First-principles data

[DFT-PBEsol] Ca3SnS4 (space group P4/mmm): elastic Debye temperature = 387.0 K
[DFT-PBEsol] rhombohedral ordered In₀.₅Al₀.₅P₀.₂₅As₀.₇₅ (space group #160), [1-100]–[11-20] shear strain: +3.38%: computed smallest direct gap = 0.539 eV
[DFT-r2SCAN] half-Heusler TiPdSn: bulk modulus = 131 GPa
[DFT-PBEsol] tetragonal MgZrRuAg (space group #99), using the MgZrRuRh cell parameters: resistivity from phonons at 300 K (in the basal plane) = 22.56 μΩ cm, resistivity from phonons at 300 K (along c) = 21.78 μΩ cm, electron-phonon coupling constant λ = 0.364, electrons' mean free path at 300 K = 6.292 nm